Simulation summary

α-cristobalite SiO₂(101) with 4.9 Q³ silanols/nm², reacted 1,3-dimethylimidazol-2-ylidene (turned into C5H9N2 (with H from the slab, with no bond to the surface)), coverage 0.61 × 10¹⁴ cm⁻² by r²SCAN on r²SCAN+rVV10 geometries (remark: other products may be lower) -> adsorbate-induced vacuum level shift relative to the adsorbate-free surface -0.98 eV